First-principles data

Within DFT-PBEsol, Ca$_2$AgAs (Fm$\bar{3}$m, cubic) is found to have a longitudinal acoustic velocity (polycrystalline average) of 4.419 km s⁻¹, a transverse sound velocity v$_t$ of the polycrystalline aggregate of 2.557 km s⁻¹ and an elastic Debye temperature θ$_D$ of 296.1 K.

half-Heusler HfRhAs was studied in PET-OMat-S (machine-learned potential), where its longitudinal acoustic velocity (polycrystalline average) equals 4.479 km s⁻¹, its transverse sound velocity v$_t$ of the polycrystalline aggregate equals 2.242 km s⁻¹ and its elastic Debye temperature θ$_D$ equals 282.1 K.

Within PET-OMat-S (machine-learned potential), NiIn$_4$ (Pm$\bar{3}$m, cubic) is found to have a longitudinal acoustic velocity (polycrystalline average) of 3.219 km s⁻¹, a transverse sound velocity v$_t$ of the polycrystalline aggregate of 1.548 km s⁻¹ and an elastic Debye temperature θ$_D$ of 176.9 K.

ordered In$_{0.4}$Al$_{0.6}$As$_{0.4}$Sb$_{0.6}$ (Imm2, orthorhombic) was studied in DFT-PBEsol, where its longitudinal acoustic velocity (polycrystalline average) equals 4.370 km s⁻¹, its transverse sound velocity v$_t$ of the polycrystalline aggregate equals 2.408 km s⁻¹ and its elastic Debye temperature θ$_D$ equals 261.3 K.

Within DFT-PBEsol, MoVC (P2$_1$/m, monoclinic) is found to have a longitudinal acoustic velocity (polycrystalline average) of 7.737 km s⁻¹, a transverse sound velocity v$_t$ of the polycrystalline aggregate of 4.438 km s⁻¹ and an elastic Debye temperature θ$_D$ of 651.0 K.

Within PET-OMAD-S (machine-learned potential), zinc-blende ZnO is found to have a longitudinal acoustic velocity (polycrystalline average) of 5.824 km s⁻¹, a transverse sound velocity v$_t$ of the polycrystalline aggregate of 2.593 km s⁻¹ and an elastic Debye temperature θ$_D$ of 382.7 K. Experiment gives ZnO (P63mc) a transverse speed of sound of 2.86 km/s (298 K). Experiment gives ZnO (wurtzite, P63mc) a Debye temperature of 416 K (extrapolated to 0 K). Experiment gives ZnO (zincite, P63mc) a longitudinal speed of sound of 6.4 km/s.

Within DFT-PBEsol, ordered Rb$_{1.5}$K$_{1.5}$TeF (Fmmm, orthorhombic) is found to have a longitudinal acoustic velocity (polycrystalline average) of 3.305 km s⁻¹, a transverse sound velocity v$_t$ of the polycrystalline aggregate of 1.945 km s⁻¹ and an elastic Debye temperature θ$_D$ of 205.1 K.

MnCu2Ga (P4/mmm) was studied in DFT-PBEsol (remark: not the ground state), where its longitudinal acoustic velocity (polycrystalline average) equals 5.263 km s⁻¹, its transverse sound velocity v$_t$ of the polycrystalline aggregate equals 2.800 km s⁻¹ and its elastic Debye temperature θ$_D$ equals 405.4 K.